Calculated properties

With r2SCAN+rVV10, we obtain for Ga₂Br₂Cl (P1̄, #2) a formation energy of -0.87 eV per atom.

Calculations on OsCrRbO₆ (P312, #149) with r2SCAN meta-GGA yield a formation energy of -1.59 eV per atom.